Computed values

Within r2SCAN, interstitial F at the Σ5 (310)[001] symmetric tilt grain boundary in rock-salt TiN (most stable site, one solute atom per 0.57 nm²) is found to have a solute-to-nearest-Ti distance for the F solute of 1.90 angstrom, a solute-to-nearest-N distance for the F solute of 2.22 angstrom, a Bader charge of the fluorine solute of -0.80 e and a Voronoi atomic volume of segregated F of 10.6 Å³.